Calculated properties

r²SCAN+D3(BJ)-ATM predicts that Ca4InGa5Si2 [Imm2] has a V/N of 22.7 Å3/atom.
HSE06 gives Ge2HfW2Zr [I4mm, No. 107] a DOS near E_F (about ±0.2 eV) of 0.324 states/eV per atom, an elastic tensor component C11 of 203.7 GPa, an elastic tensor component C12 of 205.8 GPa, an elastic tensor component C13 of 124.0 GPa, an elastic tensor component C33 of 358.8 GPa and an elastic tensor component C44 of 77.56 GPa.
r²SCAN gives HfW2VC4 [P4/mmm] (on the lattice of HfTa2VC4) a DOS near E_F (about ±0.2 eV) of 0.469 states/eV per atom.
LDA gives 1T-SiTe2 [P-3m1] (remark: without LO-TO splitting) a highest optical phonon frequency at Γ of 297 cm-1.
r²SCAN+D3(BJ) gives Zr2PbGeS6Se2 [Cm] (-0.5% biaxial strain in the (100) plane) an energy difference ΔE with respect to the unstrained lattice of 0.332 meV atom⁻¹ and an average in-plane stress (tensile positive) of -0.444 GPa.
rVV10 gives AsCl4P3Te4 [P3m1, No. 156] (remark: doubtful: it relaxed to a cell whose proportions differ from the given one's by over 8%) an average electron effective mass of 0.22 m_0.
r²SCAN+D3(BJ)-ATM predicts that Ba6ZrSe5S3 [Fmm2] (remark: doubtful: it includes the strain energy of another functional's geometry) has an enthalpy of formation of -2.27 eV/atom.
PET-OMat-S (machine-learned potential) predicts that AlMnNiW [F-43m, No. 216] (applied [001]–[110] shear of +3%) has a min. optical phonon freq. at Γ (imag. as negative) of 169.9 cm-1.